{"compound": "the gas-phase dissociative ionization e⁻ + Cr(CO)3 → Cr(CO)2 + CO⁺ + 2 e⁻", "method": "ωB97M-V//ωB97X-D3(BJ)", "remark": "not checked against measurements; a ground state's spin is unsure; spin-contaminated", "thermochemical threshold energy at 0 K [eV]": 15.37}
{"compound": "gas-phase dissociative ionization e⁻ + GeH2(SMe2) → GeH2⁺ (as loosely held pieces) + Me2S + 2 e⁻", "method": "B2GP-PLYP-D3(BJ)//ωB97X-D3(BJ)", "remark": "not checked against measurements", "thermochemical threshold energy at 0 K [eV]": 9.77}
{"compound": "gas-phase dissociative electron attachment e⁻ + Ta(NtBu)(NH2)2 → Ta(NtBu)(NH2)⁻ + NH2", "method": "r2SCAN-D4//ωB97X-D3(BJ)", "remark": "not checked against measurements", "thermochemical threshold energy at 0 K [eV]": 3.83}
{"compound": "dissociative ionization of gas-phase RuH2Cl2 by electron impact to give RuHCl2⁺ + H + 2e⁻", "method": "CCSD(T)//ωB97X-D3(BJ)", "remark": "not checked against measurements", "thermochemical threshold energy at 0 K [eV]": 12.17}